DFT results

CsRbMgPb [P2₁/m] by r²SCAN -> field gradient Vzz (Cs) -4.75 ×10²¹ V/m², field gradient's asymmetry (Cs) 0.09, quadrupole coupling size (Cs) 0.394 MHz, highest NQR line (Cs) 0.084 MHz, field gradient Vzz (Rb) -2.13 ×10²¹ V/m², field gradient's asymmetry (Rb) 0.67
K₄NaCu₃F₁₂ [Im3̄m] by r²SCAN -> mean Bader basin volume (K) 17.9 Å³, mean Bader basin volume (Na) 7.2 Å³, mean Bader basin volume (Cu) 7.9 Å³, mean Bader basin volume (F) 13.6 Å³